Calculated properties

[LDA on r2SCAN+rVV10 geometries] zero-bias junction of w-Al0.67Sc0.33N(0001) with Ti-terminated TiN(111) on both sides, 8 cation planes thick, ordered alloy with zigzag chains of the rarer cation, rock-salt TiN strained to fit the film, single domain, with Y in place of all the outermost cations at its top interface (remark: not checked against measurements; the electrode is strained by up to 5.6%; an interface reacted; carriers spilled into the film in r2SCAN+rVV10, so barriers and fields reflect a pinned band edge, not the interface): interface-averaged electron Schottky barrier in the up-polarized state minus that in the down-polarized state = 0.24 eV